r2SCAN meta-GGA run on amorphous In-Zn-O with In:Zn = 1:2, O atom (bonded to 1 In and 3 Zn; 2.86 Å from the defect) at an O vacancy holding two H (charge +2; as one H on metal and a hydroxyl; the missing O was bonded to 2 In and 1 Zn; nearest metals Zn at 1.9 Å, In at 2.0 Å, In at 2.0 Å, In at 3.2 Å and Zn at 3.9 Å) (remark: not checked against measurements; a learned potential made the glass; without the cell's charged background, about 0.2 eV higher per unit of positive charge; with the core hole its sign may differ) finished: initial-state O 1s binding energy relative to the average for oxygen in the defect-free film = -0.44 eV, initial-state contribution to the O 1s binding energy shift, referenced to the same atom with no defect present = 0.08 eV
DFT-LDA run on polar orthorhombic (Pca21) HfO2 with Sn on 6.25% of the cation sites, (001) film at 0% biaxial strain, one quasi-random Hf30Sn2O64 cell, single domain, axis 1 the long one and 3 along the polarization as counted from fluorite (remark: not checked against measurements) finished: stiffness matrix element C44 = 96 GPa, stiffness matrix element C55 = 97 GPa, stiffness matrix element C66 = 141 GPa
PBEsol ΔSCF on r2SCAN+rVV10 geometries run on pristine InP (110) facet, C atom (in C2H6In; bonded to 3 H and In; C-In 2.16 Å) of the adsorbed product of the step InMe3 → InMe2* + Me*, coverage 0.68 × 10¹⁴ cm⁻² (remark: its lab check passed, but had no case like this; the product may have lower forms) finished: C 1s binding energy (referenced to the vacuum level of the adsorbate-free surface, calibrated to one measured line) = 288.73 eV
r2SCAN+rVV10 run on P21/c HfO2 with 6.25% of the cations replaced by Nd, charge-balanced by O vacancies at 1.56% site concentration, Hf30Nd2O63 SQS supercell, one configuration, matched to the polar phase's (111) plane at +2% biaxial strain, own lowest-energy orientation (remark: not checked against measurements) finished: energy difference from the polar Pca2_1 film, E − E_film(Pca2_1) = -4.0 meV per formula unit
ωB97M-V//ωB97X-D3(BJ) run on gaseous Re(NH2NH)Cl4 (remark: the singlet is spin-contaminated, so the true gap may be twice this; strong spin-orbit coupling is left out) finished: singlet–triplet gap (E_S − E_T) = 29.9 kJ/mol
HSE06 on r2SCAN geometries run on amorphous mixed oxide of indium, gallium and zinc in the atomic proportions 2:1:1, O atom (bonded to 2 In and 1 Zn; 3.44 Å from the defect) at an O vacancy with one H 3.4 Å away (charge -1; as H on metal; the missing O was bonded to 3 In and 1 Zn; the metals nearest to the vacant site are Ga at 1.6 Å, In at 1.7 Å, In at 2.4 Å, Zn at 3.0 Å and In at 3.6 Å) (remark: such values missed their lab check; a learned potential made the glass; metals trap two of the electrons, and in HSE06 such forms are almost never as stable as charge +1) finished: nuclear quadrupole coupling constant C_Q of ¹⁷O = 4.32 MHz
rev-vdW-DF2//r2SCAN+rVV10 run on β-Si3N4(0001) functionalized with 6.0 NH2 and 6.0 NH per square nanometer, reaction N-H* + Ge(OMe)4 → N-Ge(OMe)3* + MeOH (first ligand exchange), calculated in a cell of 1.50 square nanometers (remark: r2SCAN+rVV10 missed its lab check on barriers) finished: barrier height ΔE‡ referenced to the adsorbed reactant state = 0.53 eV, transition-state energy relative to the separated reactants = -0.17 eV, reverse activation barrier E_a,r with respect to the adsorbed products = 0.45 eV, overall energy barrier including desorption (largest rise from any state to a subsequent one) = 0.53 eV
HSE06 on r2SCAN+rVV10 geometries run on antipolar orthorhombic (Pbca) ZrO2 with uncompensated vacancies on 1.56% of the O sites, clamped to the polar phase's (111) plane at 0% biaxial strain, in its own lowest orientation, Zr32O63 cell (remark: not checked against measurements) finished: offset of the highest occupied level from that of the polar Pca2_1 film, aligned at the anions = -0.02 eV, conduction band minimum relative to that of the polar Pca21 film (aligned at the anions) = -0.06 eV
r2SCAN meta-GGA run on bare Si(100), with buckled dimers (p(2×2)), one impact of a neutral 25 eV Ar atom, incident at 55° from the normal, on a line that passes 0.80 Å from Si at the top and 1.31 Å from Si 1.4 Å below the top, slab at 0 K, at the moment of the greatest force on the projectile (remark: not checked against measurements; one trajectory, not a mean) finished: potential energy change ΔE_pot from the resting slab and far-off projectile = 6.99 eV
HSE06-D3(BJ)//r2SCAN+rVV10 with a ωB97M-V cluster correction run on (110) surface of diamond covered with hydrogen except at the reaction site, reaction H(g) + NH2* → NH* + H2(g) (abstraction by a radical) at a surface C atom, with an H-terminated C neighbour, 1.07 nm² supercell (remark: not checked against measurements) finished: ΔE_ads before reaction (negative if bound) = 0.06 eV, E_rxn (separated products vs. separated reactants) = -0.33 eV, pre-desorption reaction energy, from separated reactants to adsorbed products = -0.40 eV, ΔE_des of the gaseous product = 0.07 eV
r2SCAN+rVV10//rev-vdW-DF2 run on SiH2CH3* on Si-terminated PtSi(011) (b < a < c) at a preadsorbed F coverage of 5.1 nm⁻², 1.58 nm² of surface per periodic cell (remark: the same calculation in rev-vdW-DF2 missed its lab check on clean surfaces) finished: formation energy (gas-phase references: CH4, SiH4, H2) = -0.29 eV, change in adsorbate binding energy from the clean surface (positive = weakened, negative = strengthened) = 0.63 eV
HSE06 hybrid DFT run on F-doped amorphous In-Ga-O (one F_O, In:Ga = 2:1), site: O, original bond lengths: O–Ga 1.92 and 1.93 Å, O–In 2.12 and 2.17 Å (remark: a learned potential made the glass; not checked against measurements; one site in one model) finished: Fermi level, counted upwards from the conduction band minimum, at which the ion takes two electrons and parts into a neutral O vacancy and a distant ion (charge +1) = 0.76 eV